Simulation summary

compound & symmetry & lab value & method & remark & energy of formation [eV/atom] \\
\hline
Ti2NbN3 & Cmcm, #63 & - & DFT (LDA) & doubtful: it includes the strain energy of another functional's geometry & -1.91 \\
VNiSi & F-43m & - & PET-OMat-S (machine-learned potential) & - & -0.36 \\
Sc3CuS3Te2 & P-62m, #189 & - & DFT (LDA) & - & -1.01 \\
CeTi2Sn2Sb & P4mm, #99 & - & DFT-PBEsol & doubtful: it includes the strain energy of another functional's geometry & -0.24 \\
NiCo2Si6 & P-3m1, #164 & - & MACE-MPA-0 (machine-learned potential) & - & -0.46 \\
monoclinic NiP2 & - & formation enthalpy = -129.3 kJ/mol (298 K, relative to white phosphorus) & TPSS & doubtful: it includes the strain energy of another functional's geometry & -0.31 \\
CoPd2NiAl4 & I4mm, #107 & - & r²SCAN+rVV10 & doubtful: it includes the strain energy of another functional's geometry & -0.72 \\
AgCuSn2 & P3m1, #156 & - & DFT-PBEsol & - & 0.15 \\
Pb3Cd3S2Se4 & P4mm, #99 & - & PET-MAD-S 1.6 (machine-learned potential) & - & -0.65 \\
SrAl2SnO6 & R32 & - & revPBE & doubtful: it includes the strain energy of another functional's geometry & -2.20 \\
PbHg2S2Se & P3m1 & - & DFT-r2SCAN & doubtful: it includes the strain energy of another functional's geometry & -0.26 \\
CaPbZr2O6 & P4/mmm, #123 & - & DFT-r2SCAN & - & -3.03 \\